Computed values

NaSbTeSe [P2/m] by PW91 → effective mass of electrons 0.16 m₀
Mg2Cd2Te3Se [C2] by PBE+D3 → effective mass of electrons 0.11 m₀
Ge8S4Te3Se [Cm] by rev-vdW-DF2 → effective mass of electrons 0.33 m₀
CuAlSSe [Cc] by GGA-PBE → effective mass of electrons 0.16 m₀
AuCuHgI4 [P222] by GGA-PBE → effective mass of electrons 0.14 m₀
Al2TeS, 2D form by GGA-PBEsol → effective mass of electrons 0.47 m₀
Cs4NaLiSb2Cl12 [I4/mmm] by GGA-PBE → effective mass of electrons 0.23 m₀
AlGa2BN4 [Amm2] by GGA-PBE → effective mass of electrons 0.26 m₀